According to r²SCAN, InAu (I41/amd, No. 141) has a mass density of 12.72 g/cm³, an average nearest-neighbor distance of 2.994 Å, a cell parameter a of 4.235 Å, a c lattice constant of 9.075 Å and a ⟨d⟩ from the In site to its 12 NNs of 3.067 Å.